Simulation summary

GGA-PBEsol predicts that orthorhombic RhNiPt₂Al₄ (Imm2) (uniaxially strained by -0.8% along [010]) has a volume of 13.4 Å³/atom.
AM05 predicts that tetragonal WRuCu (I4mm) has a volume of 13.4 Å³/atom.